formula, case, theory, remark, log10 of the uptake rate on TiN(100) over that on HfO2 (150 °C), log10 of the uptake rate on TiN(100) over that on HfO2 (250 °C), log10 of the uptake rate on TiN(100) over that on HfO2 (350 °C)
bare TiN(100) versus amorphous HfO2 with 6.7 OH per nm², "initial uptake of tetrakis(dimethylamido)hafnium after the inhibitor bis(dimethylamino)dimethylsilane (100 Pa; a layer with a one-molecule gap in each cell wherever it stays), precursor at 10 Pa", transition-state theory on r²SCAN+rVV10 (no better than guessing on published processes), "this method missed its lab check on sticking probabilities; first steps on ideal surfaces, not a film's selectivity; one patch of a glass that a learned potential made; this approach missed its lab check on selectivity; uptake on HfO2 may be too high; uptake on TiN(100) may be too high", 0.0, 0.0, 0.0